Simulation summary

ωB97X-D3(BJ) predicts that gaseous ZrO(OH)⁺ (singlet, cation of: hydroxooxozirconium) has a length of the shortest bond between central Zr and ligand O of 1.692 Å, a center-to-ligand d_max(Zr–O) of 1.881 Å and a bond angle ∠(O–Zr–O) of 108 degrees.